PBEsol run on V2TiMoO8 in Immm (remark: without LO-TO splitting) finished: highest phonon wavenumber at q = 0 (without LO–TO splitting) = 690 1/cm
r2SCAN run on LiZnPO4 in I-4, tin dopant on a phosphorus site, 1/5 substitution finished: substitution energy = 7.41 eV
OFR2 run on BeLa3AlS7 in P63 finished: calculated widest gap in the density of states around E_F = 2.243 eV, calculated highest occupied to lowest unoccupied eigenvalue gap = 2.243 eV
MS0 run on ScInGaN3 in Cm, neutral gallium self-interstitial, relative to the pure elements, supercell of 36 atoms (remark: doubtful: it includes the strain energy of another functional's geometry) finished: energy of formation = 4.57 eV
HSE12s run on Bi4S5Se in C2/m, (010) surface plane, t_film = 6.1 Å finished: ionization energy = 5.70 eV
r2SCAN run on full-Heusler Co2FeAl, silver dopant on an aluminum site, 1/8 substitution finished: lattice parameter along the a axis = 5.693 Å, avg. dopant–NN distance (8 neighbors) = 2.504 Å, ΔV_atom/V_atom = 1.994 %
HSE06 run on TiPt4Ni3Si8 in Pm, neutral nickel-on-platinum antisite defect (site 2 of 4), simulation box of 32 atoms finished: DOS within ~0.4 eV of E_F = 0.292 states/eV per atom
r2SCAN+SOC run on ZrNb2Mo in P4/mmm, (110) surface plane, t_film = 6.8 Å finished: surface energy = 2.14 J m-2
LDA run on ZrNi4P2 in P42/mnm, (001) surface plane, t_film = 7.1 Å finished: DOS within ~0.2 eV of E_F = 0.773 states/eV per atom
HSE06 run on SnSi4CGe4 in I-4m2, neutral Sn interstitial, 50-atom cell, from the pure elements (remark: doubtful: it includes the strain energy of another functional's geometry) finished: energy of formation = 4.40 eV
r2SCAN+rVV10 run on Y5Pd4Ga in P4/mmm, neutral Ga vacancy, 40-atom cell, from the pure elements finished: energy of formation = 1.65 eV
r2SCAN run on MgScAu4Al2 in R-3m finished: lattice parameter along the a axis = 4.558 Å, lattice parameter c = 22.85 Å
HSE06 run on CaAu2 in Imma, neutral oxygen interstitial, simulation box of 24 atoms finished: DOS within ~0.4 eV of E_F = 0.249 states/eV per atom
HSE06 run on AgMnTiS4 in Imma, platinum dopant on a silver site, 1/4 substitution finished: DOS within ~0.4 eV of E_F = 0.259 states/eV per atom, M_tot per cell = 0.018 μB, maximum local spin moment = 3.830 μB
r2SCAN run on Cu2GaAsSe4 in I-42m, (100) surface plane, t_film = 8.5 Å finished: surface energy = 0.52 J m-2
HSE06 run on Ni2Sn2Sb in P21/m finished: calculated band gap = 0.00 eV
HISS run on Ge6SnSe8 in R-3, two-dimensional structure, 2L finished: CBM depth below vacuum = 4.72 eV
r2SCAN+D3(BJ) run on In2Te3 in P1, zinc dopant on an indium site (4-fold site), 1/14 substitution (remark: doubtful) finished: substitution energy = 0.58 eV
MACE-MPA-0 (machine-learned potential) run on Rb2CuVS4 in Fddd, (010) surface, 13.2 Å film finished: surface energy = 0.23 J m-2
PBEsol run on YZr2Co9 in R3m, neutral zirconium vacancy (16-fold site), relative to the pure elements, supercell of 36 atoms finished: energy of formation = 2.87 eV
PBEsol run on Sr2Zn2GeSn in P-6m2, aluminum dopant on a germanium site, 1/4 substitution finished: substitution energy = 0.99 eV
GAM run on In2Al4AsSb5 in P1, magnesium dopant on an indium site (next to 1 As and 3 Sb), 1/4 substitution (remark: doubtful: it includes the strain energy of another functional's geometry) finished: substitution energy = 0.54 eV
HSE06 run on beta′-MoO3, cadmium dopant on a molybdenum site (4-fold site), 1/8 substitution finished: calculated highest occupied to lowest unoccupied eigenvalue gap = 0.773 eV, M_tot per cell = 4 μB, maximum local spin moment = 1.161 μB
PBEsol run on ZrTiCu, (110)-oriented slab, ca. 9 Å thick, outermost copper exchanged for lithium finished: calculated band gap = 0.00 eV